Simulation summary

1. LiTl2SbSe4 (I-4): r2SCAN with spin–orbit coupling valence-band spin splitting Δv 2 meV, conduction band spin-splitting energy 42 meV
2. trigonal Cd2K2Ge2O7 (No. 162): r2SCAN with spin–orbit coupling valence-band spin splitting Δv 0.00 meV, linear-in-k valence-band spin-splitting parameter 0.00 eV Å, conduction band spin-splitting energy 0.00 meV, spin-splitting strength α in the conduction band 0.00 eV Å
3. rhombohedral InCsBrCl (No. 160): r2SCAN with spin–orbit coupling valence-band spin splitting Δv 62 meV, conduction band spin-splitting energy 0.00 meV
4. rhombohedral ScZn2BiO6 (No. 146): r2SCAN with spin–orbit coupling valence-band spin splitting Δv 5 meV, conduction band spin-splitting energy 0.00 meV
5. GaAlO3 (Pna21): r2SCAN with spin–orbit coupling valence-band spin splitting Δv 4 meV, conduction band spin-splitting energy 0.00 meV
6. cubic NpGaK2O6 (No. 225): r2SCAN with spin–orbit coupling valence-band spin splitting Δv 0.00 meV, linear-in-k valence-band spin-splitting parameter 0.00 eV Å, conduction band spin-splitting energy 0.00 meV, spin-splitting strength α in the conduction band 0.00 eV Å
7. monoclinic NpTl3K2O6 (No. 12): r2SCAN with spin–orbit coupling valence-band spin splitting Δv 0.00 meV, linear-in-k valence-band spin-splitting parameter 0.00 eV Å, conduction band spin-splitting energy 0.00 meV, spin-splitting strength α in the conduction band 0.00 eV Å
8. monoclinic TiTeO3F2 (No. 11): r2SCAN with spin–orbit coupling valence-band spin splitting Δv 0.00 meV, linear-in-k valence-band spin-splitting parameter 0.00 eV Å, conduction band spin-splitting energy 0.00 meV, spin-splitting strength α in the conduction band 0.00 eV Å